Simulation summary

amorphous ternary oxide containing gallium and zinc in a mole ratio of 5 to 1, O atom (bonded to 3 Ga and 1 Zn; 3.66 Å from the defect) at an O vacancy with one H 2.4 Å away (charge -1; as H on metal; the missing O was bonded to 3 Ga; the metals nearest to the vacant site are Ga at 1.5 Å, Ga at 1.7 Å, Ga at 2.1 Å, Ga at 3.1 Å and Zn at 3.4 Å)
functional: r2SCAN
remark: such values missed their lab check; a learned potential made the glass; metals trap two of the electrons; the sign means little, as η is near 1
¹⁷O quadrupole coupling C_Q (eQV_zz/h): 1.39 MHz
quadrupolar asymmetry: 0.98

amorphous In-Ga-Zn oxide (In:Ga:Zn = 5:1:6), O atom (bonded to 1 In and 3 Zn; 2.98 Å from the defect) at interstitial H (charge +1; as a hydroxyl; nearest metals Zn at 2.4 Å, In at 2.5 Å, In at 2.6 Å, In at 2.7 Å and In at 3.0 Å)
functional: r2SCAN
remark: such values missed their lab check; a learned potential made the glass; the structure isn't a minimum in HSE06
¹⁷O quadrupole coupling C_Q (eQV_zz/h): -1.12 MHz
quadrupolar asymmetry: 0.27

amorphous In-Zn oxide (In:Zn = 1:2), O atom (bonded to 1 In and 3 Zn; 3.04 Å from the defect) at an O vacancy (charge 0; the missing O was bonded to 2 In and 2 Zn; nearest metals In at 1.8 Å, Zn at 1.8 Å, Zn at 2.5 Å, In at 2.7 Å and Zn at 3.1 Å)
functional: LAK on r2SCAN geometries
remark: such values missed their lab check; a learned potential made the glass
¹⁷O quadrupole coupling C_Q (eQV_zz/h): 1.81 MHz

amorphous In-Ga-Zn-O (In:Ga:Zn = 2:1:2), O atom (bonded to 2 In and 1 Ga; 3.93 Å from the defect) at interstitial H (charge +1; as a hydroxyl; nearest metals In at 2.6 Å, Zn at 2.7 Å, In at 2.7 Å, Ga at 2.7 Å and In at 3.0 Å)
functional: LAK on r2SCAN geometries
remark: such values missed their lab check; a learned potential made the glass
¹⁷O quadrupole coupling C_Q (eQV_zz/h): 5.09 MHz

amorphous ternary oxide containing gallium and zinc in a mole ratio of 2 to 1, O atom (bonded to 2 Ga and 3 Zn at 1.93 to 2.30 Å), non-defective cell, melt-quench realization 8
functional: r2SCAN with semicore states
remark: such values missed their lab check; a learned potential made the glass
¹⁷O quadrupole coupling C_Q (eQV_zz/h): 1.89 MHz

amorphous ternary oxide containing indium and gallium in a mole ratio of 2 to 1, O atom (bonded to 1 In and 2 Ga at 1.82 to 2.08 Å), non-defective cell, melt-quench realization 7
functional: LAK on r2SCAN geometries
remark: such values missed their lab check; a learned potential made the glass
¹⁷O quadrupole coupling C_Q (eQV_zz/h): 5.56 MHz

a-In2O3, O atom (bonded to 4 In; 2.74 Å from the defect) at interstitial H (charge -1; as H on metal; nearest metals In at 1.9 Å, In at 2.7 Å, In at 2.9 Å, In at 3.1 Å and In at 3.2 Å)
functional: LAK on r2SCAN geometries
remark: such values missed their lab check; a learned potential made the glass; usually not the lowest form at this charge
¹⁷O quadrupole coupling C_Q (eQV_zz/h): -3.14 MHz

amorphous In-Ga-Zn-O (In:Ga:Zn = 3:2:1), O atom (bonded to 1 In, 1 Ga and 1 Zn; 3.52 Å from the defect) at interstitial H (charge -1; as a hydroxyl; nearest metals Ga at 2.4 Å, In at 2.5 Å, In at 2.8 Å, In at 3.0 Å and In at 3.6 Å)
functional: r2SCAN
remark: such values missed their lab check; a learned potential made the glass; it may ionize in a larger cell; metals trap two of the electrons, and in HSE06 such forms are almost never as stable as charge +1
¹⁷O quadrupole coupling C_Q (eQV_zz/h): 3.96 MHz
quadrupolar asymmetry: 0.64

amorphous In-Ga oxide (In:Ga = 1:2), O atom (bonded to 2 In and 1 Ga; 2.89 Å from the defect) at an O vacancy holding one H (charge +1; as H on metal; the missing O was bonded to 1 In and 2 Ga; nearest metals Ga at 1.9 Å, In at 2.2 Å, Ga at 2.3 Å, Ga at 3.1 Å and Ga at 3.7 Å)
functional: LAK on r2SCAN geometries
remark: such values missed their lab check; a learned potential made the glass
¹⁷O quadrupole coupling C_Q (eQV_zz/h): 5.80 MHz

amorphous ternary oxide containing indium and gallium in a mole ratio of 1 to 5, O atom (bonded to 1 In and 2 Ga; 2.74 Å from the defect) at interstitial H (charge +1; as a hydroxyl; nearest metals Ga at 2.4 Å, Ga at 2.5 Å, Ga at 2.6 Å, Ga at 2.8 Å and Ga at 3.1 Å)
functional: HSE06 on r2SCAN geometries
remark: such values missed their lab check; a learned potential made the glass; includes a lasting rearrangement of the glass
¹⁷O quadrupole coupling C_Q (eQV_zz/h): 6.46 MHz

amorphous ternary oxide containing indium and zinc in a mole ratio of 5 to 1, O atom (bonded to 3 In and 1 Zn; 2.83 Å from the defect) at interstitial H (charge -1; as H on metal; nearest metals Zn at 1.8 Å, In at 2.0 Å, In at 3.3 Å, In at 3.3 Å and In at 3.4 Å)
functional: r2SCAN
remark: such values missed their lab check; a learned potential made the glass; usually not the lowest form at this charge
¹⁷O quadrupole coupling C_Q (eQV_zz/h): 3.61 MHz
quadrupolar asymmetry: 0.61

amorphous In-Ga-Zn-O (In:Ga:Zn = 2:3:1), O atom (bonded to 3 In; 2.73 Å from the defect) at interstitial H (charge -1; as H on metal; nearest metals Ga at 1.5 Å, Ga at 2.5 Å, Ga at 2.7 Å, In at 2.9 Å and In at 3.2 Å)
functional: HSE06 on r2SCAN geometries
remark: such values missed their lab check; a learned potential made the glass; usually not the lowest form at this charge
¹⁷O quadrupole coupling C_Q (eQV_zz/h): 6.35 MHz

amorphous In-Ga-Zn oxide (In:Ga:Zn = 3:1:2), O atom (bonded to 3 In and 1 Ga; 3.76 Å from the defect) at interstitial H (charge -1; as a hydroxyl; nearest metals Zn at 2.6 Å, In at 2.8 Å, Ga at 2.8 Å, In at 2.8 Å and Zn at 2.9 Å)
functional: r2SCAN
remark: such values missed their lab check; a learned potential made the glass; it may ionize in a larger cell; metals trap two of the electrons, and in HSE06 such forms are almost never as stable as charge +1
¹⁷O quadrupole coupling C_Q (eQV_zz/h): -2.62 MHz
quadrupolar asymmetry: 0.57

amorphous In-Ga-Zn-O (In:Ga:Zn = 1:4:1), O atom (bonded to 2 In, 1 Ga and 1 Zn; 2.68 Å from the defect) at an O vacancy (charge 0; the missing O was bonded to 1 In and 2 Ga; nearest metals In at 1.2 Å, Ga at 1.6 Å, Ga at 3.2 Å, Ga at 3.3 Å and Ga at 3.4 Å)
functional: HSE06 on r2SCAN geometries
remark: such values missed their lab check; a learned potential made the glass; includes a lasting rearrangement of the glass
¹⁷O quadrupole coupling C_Q (eQV_zz/h): -2.97 MHz

a-Ga2O3, O atom (bonded to 3 Ga; 2.03 Å from the defect) at an O vacancy (charge 0; the missing O was bonded to 3 Ga; nearest metals Ga at 1.4 Å, Ga at 1.7 Å, Ga at 2.3 Å, Ga at 3.3 Å and Ga at 3.4 Å)
functional: HSE06 on r2SCAN geometries
remark: such values missed their lab check; a learned potential made the glass; includes a lasting rearrangement of the glass
¹⁷O quadrupole coupling C_Q (eQV_zz/h): 4.88 MHz

a-InGaZnO4 (cooling rate 3 K/ps), O atom (bonded to 1 In, 1 Ga and 2 Zn; 2.81 Å from the defect) at an O vacancy (charge +2; the missing O was bonded to 1 Ga and 2 Zn; nearest metals Zn at 2.2 Å, Ga at 2.7 Å, Zn at 2.8 Å, Zn at 3.0 Å and Ga at 3.5 Å)
functional: HSE06 on r2SCAN geometries
remark: such values missed their lab check; a learned potential made the glass; includes a lasting rearrangement of the glass
¹⁷O quadrupole coupling C_Q (eQV_zz/h): 4.26 MHz